Computed values

H-decorated O vacancy near the interface of amorphous HfO2 on amorphous SiO2, 0.3 Å deep in a-HfO2, measured from interface 1 | r2SCAN meta-GGA (remark: one site in one model; the passivant doesn't stay bonded at the defect; includes a wider rearrangement of the stack; the same calculation in HSE06 missed its lab check) | transition level above valence band of amorphous HfO2 (+3/+1): 1.66 eV